Crystal	Symmetry	Theory	Remark	Energy barrier for dissociating gaseous H2 on the surface from a machine learning force field (MLFF), with structures optimised by the same model [eV]	Energy of the H2 dissociation transition state, optimised and evaluated with a machine-learned interatomic potential [eV]
(111) ordered PtGa0.5Al1.5 surface	#224	PET-MAD, on structures that it relaxed and DFT didn't	on (111), nearest to Al	0.56	0.56